Computed values

[r²SCAN] SrPtSeO6 [P312]: minimum Se–O interatomic distance = 1.82 Å, minimum Pt–O interatomic distance = 2.00 Å, minimum Sr–O interatomic distance = 2.50 Å
[r²SCAN] Ni2AuZn [P4/mmm, no. 123]: minimum Ni–Au interatomic distance = 2.61 Å, minimum Ni–Zn interatomic distance = 2.61 Å
[r²SCAN] Sc4Sb3Se [Cmmm]: minimum Sc–Se interatomic distance = 2.85 Å, minimum Sc–Sb interatomic distance = 2.89 Å
[r2SCAN+rVV10] CaSb3Se6 [P2_1/m, no. 11]: minimum Sb–Se interatomic distance = 2.63 Å, minimum Ca–Se interatomic distance = 3.01 Å
[r2SCAN+rVV10] Ba2Ag3ZnBi4 [P-4m2]: minimum Ag–Bi interatomic distance = 2.79 Å, minimum Zn–Bi interatomic distance = 2.89 Å, minimum Ba–Bi interatomic distance = 3.74 Å
[r²SCAN] SrPd4Sn4 [I4/m, no. 87]: minimum Pd–Sn interatomic distance = 2.62 Å, minimum Sr–Pd interatomic distance = 3.35 Å
[r²SCAN] Er5Ru2O12 [C2/m, no. 12]: minimum Ru–O interatomic distance = 1.92 Å, minimum Er–O interatomic distance = 2.20 Å
[r²SCAN] LaScZn2 [Fm-3m, no. 225]: minimum La–Zn interatomic distance = 3.09 Å, minimum Sc–Zn interatomic distance = 3.09 Å
[r²SCAN] YPt2ZnGa2 [P-3m1, no. 164]: minimum Pt–Ga interatomic distance = 2.49 Å, minimum Zn–Ga interatomic distance = 2.83 Å, minimum Y–Pt interatomic distance = 3.14 Å
[r2SCAN+U] Sr3Mn2AmO8 [Amm2, no. 38]: minimum Mn–O interatomic distance = 1.91 Å, minimum Am–O interatomic distance = 2.35 Å, minimum Sr–O interatomic distance = 2.42 Å
[r²SCAN] Mg7Zn3 [P63mc]: minimum Mg–Zn interatomic distance = 2.74 Å
[r2SCAN+rVV10] K3Tm2ScSe6 [C2/m, no. 12]: minimum Sc–Se interatomic distance = 2.75 Å, minimum Tm–Se interatomic distance = 2.82 Å, minimum K–Se interatomic distance = 3.23 Å
[r²SCAN] Ca2La [Cmcm, no. 63]: smallest calcium–calcium separation d_min = 3.82 Å, smallest lanthanum–lanthanum separation d_min = 3.82 Å
[r2SCAN+rVV10] C30H26CuN4O4 [P-1]: minimum N–H interatomic distance = 1.03 Å, minimum H–C interatomic distance = 1.08 Å, minimum C–O interatomic distance = 1.25 Å, minimum N–C interatomic distance = 1.33 Å, smallest carbon–carbon separation d_min = 1.39 Å, minimum Cu–O interatomic distance = 1.96 Å
[r2SCAN+rVV10] CsAgOsCl6 [C2]: minimum Os–Cl interatomic distance = 2.32 Å, minimum Ag–Cl interatomic distance = 2.68 Å, minimum Cs–Cl interatomic distance = 3.37 Å
[r²SCAN] ZrH2S [Pmmn]: smallest hydrogen–hydrogen separation d_min = 2.05 Å, minimum Zr–H interatomic distance = 2.11 Å, minimum Zr–S interatomic distance = 2.61 Å